Computed values

[PBEsol] orthorhombic Ni3Sb, with b the longer of the a and b axes (remark: not checked against measurements): a-axis ρ₀λ figure of merit in the constant-mean-free-path approximation = 6.80 ×10⁻¹⁶ Ω m², (ρ₀λ)_b, constant mean free path = 11.8 ×10⁻¹⁶ Ω m², product of bulk resistivity and electron mean free path for current along c, with constant mean free path = 8.87 ×10⁻¹⁶ Ω m², product of bulk resistivity and electron mean free path, averaged over current directions, with constant mean free path = 8.70 ×10⁻¹⁶ Ω m²